DFT results

TiPd₃In (space group C2/c) | r²SCAN | Ti 3d partial density of states at the Fermi level per eV per Ti atom 1.33 | Pd 4d partial density of states at the Fermi level per eV per Pd atom 0.21 | In 5s partial density of states at the Fermi level per eV per In atom 0.030 | In 5p partial density of states at the Fermi level per eV per In atom 0.39
La₃RhAg₂In₃ (space group P6̄2m) | r²SCAN | La 5d partial density of states at the Fermi level per eV per La atom 1.12 | La 4f partial density of states at the Fermi level per eV per La atom 0.12 | Rh 4d partial density of states at the Fermi level per eV per Rh atom 0.69 | Ag 4d partial density of states at the Fermi level per eV per Ag atom 0.058 | In 5s partial density of states at the Fermi level per eV per In atom 0.028 | In 5p partial density of states at the Fermi level per eV per In atom 0.72
Mg₆GaSn₂ (space group Immm) | r²SCAN | Ga 4s partial density of states at the Fermi level per eV per Ga atom 0.013 | Ga 4p partial density of states at the Fermi level per eV per Ga atom 1.04 | Sn 5s partial density of states at the Fermi level per eV per Sn atom 0.011 | Sn 5p partial density of states at the Fermi level per eV per Sn atom 0.62
ZnPt₂O₆ (space group P3̄1m) | r²SCAN | Zn 3d partial density of states at the Fermi level per eV per Zn atom 0.042 | Pt 5d partial density of states at the Fermi level per eV per Pt atom 0.43 | O 2p partial density of states at the Fermi level per eV per O atom 0.32
Mo₂Co₃Rh₃ (space group Amm2) | r²SCAN | Mo 4d partial density of states at the Fermi level per eV per Mo atom 0.69 | Co 3d partial density of states at the Fermi level per eV per Co atom 0.67 | Rh 4d partial density of states at the Fermi level per eV per Rh atom 0.60
TaNbC (space group P3m1) | r²SCAN | Ta 5d partial density of states at the Fermi level per eV per Ta atom 0.29 | Nb 4d partial density of states at the Fermi level per eV per Nb atom 0.34 | C 2p partial density of states at the Fermi level per eV per C atom 0.029
Ra₃Nb₂S₇ (space group I4/mmm) | r2SCAN+rVV10 | Ra 6d partial density of states at the Fermi level per eV per Ra atom 0.044 | Nb 4d partial density of states at the Fermi level per eV per Nb atom 0.93 | S 3p partial density of states at the Fermi level per eV per S atom 0.085
TmRhB₄ (space group Pbam) | r²SCAN | Tm 5d partial density of states at the Fermi level per eV per Tm atom 0.24 | Rh 4d partial density of states at the Fermi level per eV per Rh atom 0.46 | B 2p partial density of states at the Fermi level per eV per B atom 0.13
Y2Ir2Al (space group Immm) | r²SCAN | Y 4d partial density of states at the Fermi level per eV per Y atom 0.46 | Ir 5d partial density of states at the Fermi level per eV per Ir atom 0.28 | Al 3p partial density of states at the Fermi level per eV per Al atom 0.42
Mg₅InGa₆ (space group Immm) | r²SCAN | In 5s partial density of states at the Fermi level per eV per In atom 0.15 | In 5p partial density of states at the Fermi level per eV per In atom 0.25 | Ga 4s partial density of states at the Fermi level per eV per Ga atom 0.099 | Ga 4p partial density of states at the Fermi level per eV per Ga atom 0.39
Ta3B2As (space group P63/mmc) | r²SCAN | Ta 5d partial density of states at the Fermi level per eV per Ta atom 0.26 | B 2p partial density of states at the Fermi level per eV per B atom 0.088 | As 4s partial density of states at the Fermi level per eV per As atom 0.011 | As 4p partial density of states at the Fermi level per eV per As atom 0.11
Mg3Pt2AuGa3 (space group P-62m) | r²SCAN | Pt 5d partial density of states at the Fermi level per eV per Pt atom 0.21 | Au 5d partial density of states at the Fermi level per eV per Au atom 0.077 | Ga 4s partial density of states at the Fermi level per eV per Ga atom 0.082 | Ga 4p partial density of states at the Fermi level per eV per Ga atom 0.47